Calculations on Cu1 La2 Ru1 (Amm2) with r2SCAN meta-GGA yield a ρλ along the worst axis of 20.4 ×10⁻¹⁶ Ω m². With r2SCAN meta-GGA, we obtain for Hg2 Sr3 (P4/mbm) a ρλ along the worst axis of 28.7 ×10⁻¹⁶ Ω m².